formula & space group & system & experimental value & method & remark & result \\
\hline
Si(111) surface with each topmost Si atom capped by one CH$_{3}$ & - & surface C atom (bonded to 3 H, and to B of the adsorbate; 2.7 Å above the adsorbate-free surface's top heavy atom) beside reacted BF3 (split into CH3BF2 (with CH3 from the slab, with no bond to the surface) and F (on Si)), coverage 0.87 × 10¹⁴ cm⁻² & - & r²SCAN ΔSCF on r²SCAN+rVV10 geometries & its lab check passed, but had no case like this; other products may be lower & core-level C 1s binding energy (from the vacuum level of the adsorbate-free surface, calibrated to one measured line) 289.31 eV \\
gas-phase ion-pair formation e⁻ + Ti(vinyl)Cl3 → TiCl3⁻ + C2H3⁺ + e⁻ & - & - & - & r²SCAN-D4//ωB97X-D3(BJ) & not checked against measurements & thermochemical threshold energy at 0 K 9.54 eV \\
wurtzite-type CoO(0001) surface with a bridging OH coverage of 5.7 nm⁻² (model of the native oxide of Co) & - & full inhibitor layer of aniline (bound by aniline + OH* → C6H6N* + H2O), 1.40 nm² periodic slab, molecular surface concentration 3.6 nm⁻² & - & HSE06-D3(BJ)//r²SCAN+rVV10 & r2SCAN+rVV10 missed its lab check on layers' densities and losses & mean reaction energy per molecule -0.03 eV \\
the gas-phase dissociative electron attachment e⁻ + SiH2ClBr → SiH2Cl⁻ + Br & - & - & - & PBE0-D3(BJ)//ωB97X-D3(BJ) & not checked against measurements & thermochemical threshold energy at 0 K 2.16 eV \\
Cu9Al4 & P-43m & - & formation enthalpy = -294 kJ/mol (298 K) & RPBE//rev-vdW-DF2 & - & formation energy -0.21 eV/atom \\
substitution of Si by Al at the coincidence interface formed by the Si-terminated (111) surface of CoSi$_{2}$ and the (0001) surface of Ru & - & 1 solute per 0.86 nm², 7:13 surface unit cell match, twist angle 5.2°, Ru strain 2% and 2% & - & RPBE & not checked against measurements; an idealized interface, with no sites tried inside the Ru & segregation energy from a substitutional site in bulk CoSi2 (negative if bound) (most stable site) -0.27 eV \\
dissociation of TeBr$_{3}$⁻ into TeBr$_{2}$ and Br⁻ in the gas phase & - & - & - & ωB97M-V//ωB97X-D3(BJ) & not checked against measurements & dissociation energy at 0 K 1.56 eV \\
parallel PtSe$_{2}$ (top)/ZrS$_{2}$ (bottom) bilayer along the AbC AbC → AbC BcA sliding path & - & registry given bottom first, anions in caps, strained to a shared lattice constant a & - & optB86b-vdW & not checked against measurements; sensitive to the choice of valence shells & interlayer binding energy (in AbC AbC stacking) 22.84 meV/Å²; sliding barrier (out of AbC AbC stacking) 31.28 meV per unit cell; sliding barrier per area (out of AbC AbC stacking) 2.664 meV/Å²; sliding barrier (out of AbC BcA stacking) 6.85 meV per unit cell; peak interlayer shear stress (out of AbC AbC stacking) 546 MPa \\
the gas-phase dissociative ionization e⁻ + SiH2FI → SiHFI + H⁺ + 2 e⁻ & - & - & - & PBE0-D3(BJ)//ωB97X-D3(BJ) & not checked against measurements & thermochemical threshold energy at 0 K 17.30 eV \\
glassy HfF$_{4}$ & - & ligand transfer F* + Si(CH3)4 → CH3* + SiF(CH3)3, which hands CH3 to a top Hf atom (originally bonded to 6 F), simulation cell with a 1.39 nm² cross-section parallel to the surface & - & r²SCAN+rVV10 & this method missed its lab check on barriers; one site of one small amorphous model; the barrier may be largely the molecule's release from another site & activation barrier (from the adsorbed state) 1.32 eV; transition-state energy (relative to the separated reactants) 0.79 eV; reverse barrier (from the adsorbed products) 1.15 eV; overall barrier (largest rise from any state to a later one, desorption included) 1.32 eV \\
monoclinic HZO (HfZrO$_{4}$) & Pc & Rh substituting for Hf (Rh$_{\mathrm{Hf}}$), polar orthorhombic phase, Hf and Zr in alternate (001) planes, charge -1, atom: O with 1 Hf at 2.02 Å and 2 Zr at 2.02 to 2.14 Å, 2.9 Å from the defect & - & PBEsol ΔSCF on r²SCAN geometries & such values missed their lab check & core-level O 1s binding-energy shift (relative to the same site in the perfect crystal) -0.65 eV; core-level O 1s binding-energy shift (relative to the mean over O's sites in the perfect crystal) -0.42 eV \\
cation-terminated In$_{0.5}$Ga$_{0.5}$As(001) capped with Al$_{2}$O$_{3}$ & - & O atom (bonded to 3 Al at 1.78 to 1.83 Å; 2.5 Å from the defect's centre; 2.5 Å into the amorphous Al2O3 from the interface) at an O vacancy (charge 0; 3.3 Å into the amorphous Al2O3 from the interface) in a stack & - & r²SCAN ΔSCF on HSE06 geometries & atoms' shifts narrowly missed their lab check; one small model of the interface; the alloy is an ordered stand-in & core-level O 1s binding-energy shift (relative to the mean line inside the amorphous Al2O3 without the defect) 0.22 eV \\
Tl-doped SiGe (F-43m, 7.3×10²⁰ cm⁻³, 3.12% of Si sites substituted) & - & long-range-ordered alloy, regularly spaced neutral dopants, constrained to the pristine r2SCAN cell, no SO coupling & - & DFT-r2SCAN & not checked against measurements & shift on doping of the lowest level into which the valence band edge splits -0.710 eV; spectral weight of the lowest level into which the valence band edge splits 14 %; shift on doping of the second-lowest level into which the valence band edge splits 0.205 eV; spectral weight of the second-lowest level into which the valence band edge splits 84 % \\
amorphous HfO$_{2}$ with 6.7×10¹⁴ OH/cm² & - & reaction [C4H9S]* + Hf(MeCp)2Me2 → Me* + [C4H9S]Hf(MeCp)2Me (Hf(MeCp)2Me2 = dimethylbis(methylcyclopentadienyl)hafnium) at a full inhibitor layer of butanethiol (bound by BuSH + OH* → C4H9S* + H2O; 3.3 per nm²), 1.19 nm² slab cell, gas phase at 10 Pa & - & transition-state theory on rev-vdW-DF2//r²SCAN+rVV10 & not checked against measurements; an unconfirmed saddle; in the adsorbed product the ligand only bridges to the surface; one patch of a glass that a learned potential made; the separated products may be too high; with estimated vibrations & log10 of the net rate per site in s⁻¹, ignoring competing reactions (150 °C) -14.3; log10 of the net rate per site in s⁻¹, ignoring competing reactions (250 °C) -12.2; log10 of the net rate per site in s⁻¹, ignoring competing reactions (350 °C) -10.8 \\
aqueous conversion of [Sr(NO3)(H2O)8]⁺ (capped square antiprismatic, singlet, ligand bound by 1 O) to [Sr(NO3)(H2O)7]⁺ (tricapped trigonal prismatic, singlet, ligand bound by 2 O) & - & balanced by liquid water; ligand, in any protonation state: nitrate & - & r²SCAN-D4/SMD//B3LYP-D4 with no outer waters & not checked against measurements & standard Gibbs energy change at 25 °C -13.1 kJ/mol \\
melt-quenched amorphous InGaZnO$_{4}$ (quench rate 3 K/ps) & - & In atom (neighbours O at 2.09, 2.14, 2.19, 2.19, 2.29 and 2.32 Å; nearest metal Zn at 2.93 Å), no defects, quench #5 & - & LAK ΔSCF on r²SCAN geometries & not checked against measurements; a learned potential made the glass & core-level In 3d binding-energy shift (relative to its element's mean in the defect-free film) -0.06 eV \\
amorphous In-Ga-O with In:Ga = 3:1 & - & In atom (neighbours O at 2.07, 2.10, 2.13, 2.17, 2.19 and 2.37 Å; nearest metal Ga at 3.09 Å; 5.01 Å from the defect) at an O vacancy (charge +1; the missing O was bonded to 3 In and 1 Ga; nearest metals In at 2.1 Å, In at 2.1 Å, Ga at 2.4 Å, In at 2.6 Å and In at 3.6 Å) & - & DFT-r2SCAN & a learned potential made the glass; it may ionize in a larger cell; this form is never the stable one in HSE06 & net s spin on the atom (in its PAW sphere) 0.004 electrons; net p spin on the atom (in its PAW sphere) 0.003 electrons; net d spin on the atom (in its PAW sphere) 0.001 electrons \\
β-Ga2O3 & C2/m & Sb on Ga's site, octahedral Ga site, charge +2, no free-carrier scattering, 1e20 defects/cm³ & - & HSE06 (partly with r²SCAN force constants) + T-matrix and Boltzmann transport & the same calculation in r2SCAN missed its lab check on dopants that give free carriers; the defect's scattering is probably a little low; the longest shear waves are probably too slow & mean phonon-defect scattering rate (1 THz) 0.18 ns⁻¹ \\
the gas-phase dissociative electron attachment e⁻ + NbFCl3 → NbFCl2⁻ + Cl & - & - & - & ωB97M-V//ωB97X-D3(BJ) & not checked against measurements & thermochemical threshold energy at 0 K 2.27 eV \\
borosilicate glass with an atomic ratio B:Si = 4:15 (modeled as Si$_{30}$B$_{8}$O$_{72}$) & - & reaction Si-O + HF → Si-F + H-O of one molecule with one Si-O bond, average of 3 typical bonds & - & rev-vdW-DF2 on r²SCAN+rVV10 geometries & the same calculation in r2SCAN+rVV10 missed its lab check on reaction energies; the glass is a bond-switching model & reaction energy (from the free gas and the empty glass, negative if favourable) 0.20 eV \\
indium phosphide (InP) & - & P monovacancy (V$_{\mathrm{P}}$), total magnetic moment 1 μB for q = +2 and 0 μB for q = +1 & - & DD-r²SCAN + one-dimensional multiphonon theory with HSE06 coupling & one charge is never the lowest (negative U); one vibration describes it poorly; such values missed their lab check badly, and real capture can be far faster & direct multiphonon capture cross-section at 300 K (hole capture at charge +1) 1.1e-18 cm² \\
the gas-phase dissociative ionization e⁻ + Mo(NtBu)Br2 → MoBr2 + NtBu⁺ (rearranged) + 2 e⁻ & - & - & - & ωB97M-V//ωB97X-D3(BJ) & not checked against measurements & thermochemical threshold energy at 0 K 10.79 eV \\
atomic I adsorbed on Si-terminated MnP-type RhSi(011) (axes b < a < c) & - & - & - & RPBE//rev-vdW-DF2 & the same calculation in rev-vdW-DF2 missed its lab check & adsorption energy (negative if bound) -1.91 eV; formation energy (against HI(g) and H2(g)) -0.88 eV \\
vapor-phase ligand metathesis of Pt(CH$_{2}$CHCH$_{2}$)$_{2}$ with Al(CH$_{3}$)$_{3}$ giving Pt(CH$_{2}$CHCH$_{2}$)(CH$_{3}$) and Al(CH$_{2}$CHCH$_{2}$)(CH$_{3}$)$_{2}$ & - & - & - & r²SCAN-D4//ωB97X-D3(BJ) & not checked against measurements; the saddle lies below the separated products & activation enthalpy at 298 K (from separated reactants, singlet path) 13.3 kJ/mol \\
(Mg, Hf) co-doped layered hexagonal AlN with 16.7% Mg and 16.7% Hf on the cation sites, layers held flat & - & no applied stress, one SQS realization with cell contents Al$_{32}$Mg$_{8}$Hf$_{8}$N$_{48}$ & - & HSE06 on r²SCAN+rVV10 geometries & this method missed its lab check & calculated band gap (counting any defect levels) 2.29 eV \\
argutite (germania) & - & Al substituting for Ge (Al$_{\mathrm{Ge}}$), global-minimum configuration found for each charge state & - & DFT-HSE06 & not checked against measurements & transition level above valence band (0/-1) 0.24 eV; pressure coefficient of the transition level's height above the valence band (0/-1) -5 meV/GPa; pressure coefficient of the transition level's depth below the conduction band (0/-1) 58 meV/GPa \\
the Σ5 (001) twist grain boundary in fcc Al & - & - & - & DFT-r2SCAN & not checked against measurements & work of separation 1.65 J/m² \\
perovskite SrTiO$_{3}$ supercell of 8 formula units with 1 Ti replaced by Sc and 1 H added interstitially & - & most stable configuration found, fully relaxed, P1 symmetry, pseudocubic a ≤ b ≤ c & - & DFT (LDA) & not checked against measurements & lattice constant a 3.848 Å; lattice constant b 3.881 Å; lattice constant c 3.919 Å; volume per formula unit 58.52 Å³; mean bond angle at the anions that join octahedra 168.4 degrees; largest deviation of a cell angle from 90° 0.2 degrees \\
orthorhombic nickel monosilicide (NiSi) & Pnma & Ni vacancy (V$_{\mathrm{Ni}}$) diffusion, self-diffusion, directions indexed in the cell with b the shortest and c the longest axis & - & PBEsol on r²SCAN geometries & not checked against measurements; an upper bound; activation energies built on it missed their lab check & migration barrier (in all three dimensions) 2.48 eV \\
isolated V⁰–Ba⁰ atom pair & - & energies in the center-of-mass system, collision at zero impact parameter, lowest state found & - & scalar-relativistic MP2 & not checked against measurements & distance of closest approach (at 100 eV) 1.120 Å; distance of closest approach (at 1000 eV) 0.616 Å; distance of closest approach (at 3000 eV) 0.4384 Å \\
reaction AlH2(dmap)* → AlH2* + dmap* on Cu(111) & - & dmap: 1-dimethylamino-2-propoxide & - & r²SCAN+rVV10//rev-vdW-DF2 & this method puts whole depositions too far uphill & reaction energy (each species adsorbed separately) 1.14 eV \\
Ta(CH$_{3}$)$_{2}$(NH$_{3}$)Cl$_{2}$ on N-terminated ε-TaN(10$\bar{1}$1) & - & - & - & rev-vdW-DF2 & this method missed its lab check & formation energy (against Ta(s), CH4(g), HCl(g), NH3(g) and H2(g)) -4.25 eV \\